Simulation summary

At the LAK level, YScAlN3 [P3m1] (+2% uniaxial strain along [0001], other dimensions held) shows a hole eff. mass (directional harmonic avg.) of 0.455 m_0, a strain energy per atom of 6.386 meV atom⁻¹ and a uniaxial stress (+ tensile, − compressive) of 8.765 GPa.
At the optB88-vdW level, Hf2ZrS3Se3 [P3m1] shows a hole eff. mass (directional harmonic avg.) of 0.309 m_0.
At the DFT (r2SCAN) level, Ti2MgSrN4 [P4mm] shows a hole eff. mass (directional harmonic avg.) of 0.452 m_0.
At the HLE17 level, PbCd3TeSSe2 [Cm] shows a hole eff. mass (directional harmonic avg.) of 1.008 m_0.
According to DFT (r2SCAN), CaBi2TiO6 [R3] has a hole eff. mass (directional harmonic avg.) of 2.780 m_0.
At the rSCAN level, YLuV2Se8 [I-4] shows a hole eff. mass (directional harmonic avg.) of 1.126 m_0.
At the DFT-PBEsol level, Al2GaSc3N6 [P-3m1] shows a hole eff. mass (directional harmonic avg.) of 0.650 m_0, an isotropic shear modulus μ (Hill approximation) of 140.0 GPa, an isotropic Young's modulus in the Voigt–Reuss–Hill (VRH) scheme of 348.8 GPa, a stiffness matrix element C11 of 459.4 GPa and a stiffness matrix element C12 of 131.3 GPa.
At the rVV10 level, Pt2S2ClF3 [P1] (remark: doubtful) shows a hole eff. mass (directional harmonic avg.) of 3.340 m_0.
At the DFT (r2SCAN) level, SnGeSeTe [R3m] shows a hole eff. mass (directional harmonic avg.) of 0.190 m_0.
At the DFT (r2SCAN) level, SnCd4SiO8 [F-43m] (remark: doubtful) shows a hole eff. mass (directional harmonic avg.) of 1.331 m_0.
According to rev-vdW-DF2, In2Au2S3Se [C2] (remark: doubtful) has a hole eff. mass (directional harmonic avg.) of 1.435 m_0.
According to DFT (r2SCAN), BiIr2SbP2 [P2_1] has a hole eff. mass (directional harmonic avg.) of 0.419 m_0, a highest phonon frequency at q = 0 for the cell used in the calculation of 462.6 cm⁻¹ and a formation energy referenced to the P21/c phases of IrSbP and IrBiP of 8.903 meV atom⁻¹.
At the hybrid DFT (HSE06) level, CdPb2SSe2 [Imm2] (remark: doubtful) shows a hole eff. mass (directional harmonic avg.) of 0.298 m_0.
According to OFR2, KCsH2Br4 [I422] (remark: doubtful) has a hole eff. mass (directional harmonic avg.) of 1.090 m_0.
At the optB88-vdW level, GaAsS4 [I-4] (remark: doubtful) shows a hole eff. mass (directional harmonic avg.) of 0.996 m_0.
At the DFT (r2SCAN) level, Al2ScRhS6 [R-3] shows a hole eff. mass (directional harmonic avg.) of 1.714 m_0, a highest phonon frequency at q = 0 for the cell used in the calculation of 388.9 cm⁻¹ and a formation energy referenced to the R-3 phases of RhAl3S6 and RhSc3S6 of 25.42 meV atom⁻¹.
According to DFT (LDA), Sn2HgO2Cl2 [C2/m] (remark: doubtful) has a hole eff. mass (directional harmonic avg.) of 1.123 m_0.
According to r²SCAN+rVV10, YLiS2 [I-42d] (remark: doubtful) has a hole eff. mass (directional harmonic avg.) of 2.167 m_0.
At the DFT-PBEsol level, ZrMgSiO5 [Cc] (remark: doubtful) shows a hole eff. mass (directional harmonic avg.) of 4.093 m_0.
According to DFT-PBEsol, IrCsS2 [R3m] has a hole eff. mass (directional harmonic avg.) of 0.873 m_0, an isotropic shear modulus μ (Hill approximation) of 41.92 GPa, an isotropic Young's modulus in the Voigt–Reuss–Hill (VRH) scheme of 106.6 GPa, a stiffness matrix element C11 of 164.1 GPa and a stiffness matrix element C12 of 57.49 GPa.
At the DFT (r2SCAN) level, Ca4SnPbTe6 [C2/m] shows a hole eff. mass (directional harmonic avg.) of 0.219 m_0, a highest phonon frequency at q = 0 for the cell used in the calculation of 191.6 cm⁻¹ and a formation energy referenced to the Immm phases of Ca2SnTe3 and Ca2PbTe3 of 0.218 meV atom⁻¹.
At the DFT-PBEsol level, CdSrBaBr6 [Imm2] (remark: doubtful) shows a hole eff. mass (directional harmonic avg.) of 1.026 m_0.
According to r²SCAN+rVV10, Sb2S2Se [R3m] has a hole eff. mass (directional harmonic avg.) of 0.609 m_0.
According to DFT (LDA), Li2Ca2SeTeF2 [P4mm] (remark: doubtful) has a hole eff. mass (directional harmonic avg.) of 0.595 m_0.